DFT results

Within r²SCAN+U, Zn₄FeAlO₇ [P2/m] is found to have a B0 of 58 GPa.